Calculated properties

At the r2SCAN + spin-orbit coupling level, tetragonal AgAl3As2Te2 (P-4m2) (remark: The undoped crystal's own electrons and holes change the coefficient by 10 μV/K or more up to 10¹⁸ per cm³ at 900 K, and the second set's often at heavier doping and lower temperature too. Those values hang on the gap, and on giving electrons and holes the same relaxation time. r2SCAN usually makes a gap too narrow. HSE06 gives these bands a gap of 1.46 eV) shows an electrical conductivity per relaxation time σ/τ of the undoped material at 600 K of 0.00019 ×10¹⁸ per Ω m s and an electrical conductivity per relaxation time σ/τ of the undoped material at 900 K of 0.013 ×10¹⁸ per Ω m s.

According to r2SCAN + spin-orbit coupling, monoclinic Ag2In2SiSe6 (Cc) (remark: The undoped crystal's own electrons and holes change the coefficient by 10 μV/K or more up to 10¹⁸ per cm³ at 900 K, and the second set's often at heavier doping and lower temperature too. Those values hang on the gap, and on giving electrons and holes the same relaxation time. r2SCAN usually makes a gap too narrow. HSE06 gives these bands a gap of 1.41 eV) has an electrical conductivity per relaxation time σ/τ of the undoped material at 600 K of 0.00086 ×10¹⁸ per Ω m s and an electrical conductivity per relaxation time σ/τ of the undoped material at 900 K of 0.029 ×10¹⁸ per Ω m s.